First-principles data

When trigonal OSnTi in P3m1 (lattice fixed to that of HfSnO) is calculated with r²SCAN+rVV10, the lowest optical-branch frequency at the BZ center (negative for an imaginary mode) is 55.30 1/cm.

We ran r²SCAN+D3(BJ)+SOC on ScZrCu2Ga2 in P-6m2 and found that its density of states N(E) averaged over approximately EF ± 0.2 eV is 0.680 states/eV per atom.

When Cs2HgGeSe4 in I-42m is calculated with r²SCAN+SOC, the average volume per atom is 33 Å³ per atom.

We ran AM05 on TaVRh2 in P4/mmm and found that its average volume per atom is 14 Å³ per atom.